crystal & case & theory & remark & result \\
\hline
bare β-Si3N4(0001) & N atom (bonded to 2 C and Si, and to Si of the surface) of intact adsorbed SiMe3(NMe2), coverage 0.67 per nm² & PBEsol ΔSCF on r²SCAN+rVV10 geometries & its lab check passed, but had no case like this; the surface is metastable, as it has a lower form; at best metastable, as a reacted form is lower & N 1s XPS peak position on a binding-energy scale zeroed at the adsorbate-free surface's vacuum level and calibrated with one measured line 405.86 eV; N 1s binding energy shift relative to the substrate peak 3.05 eV \\
dried amorphous SiO2, with strained, exposed Si and 1.4 free OH per nm² & N atom (in C6H18MoN3; bonded to 2 C and Mo; one of 3 alike) of reacted Mo(NMe2)4 (split into C6H18MoN3 (on O) and C2H6N (on Si)), coverage 0.69 per nm² & HSE06 ΔSCF on r²SCAN+rVV10 geometries & its lab check passed, but had no case like this; one small patch, and a learned potential made the glass; the surface is metastable, as it has a lower form; other products may be lower & N 1s XPS peak position on a binding-energy scale zeroed at the adsorbate-free surface's vacuum level and calibrated with one measured line 403.23 eV \\